Computed values

TaTi3P2 (I4mm) by PBEsol => volume per atom 14.4 Å3/atom
AlB2N3 (C2/m), at 1 GPa by vdW-DF (remark: doubtful) => directionally averaged hole effective mass (harmonic mean) 1.082 mₑ
Ba3Te2O9 (R-3m) by PBEsol => single-crystal elastic constant C33 153.5 GPa, single-crystal elastic constant C44 47.29 GPa, Poisson's ratio from the Hill-averaged bulk and shear moduli 0.262, polycrystalline longitudinal sound velocity 5.104 km s⁻¹, S-wave velocity of the polycrystalline material 2.898 km s⁻¹, θD from the mean sound velocity 395.5 K
SrMoS3 (Pm-3m), at 6 GPa by MACE-MPA-0 (machine-learned potential) => volume per atom 20.5 Å3/atom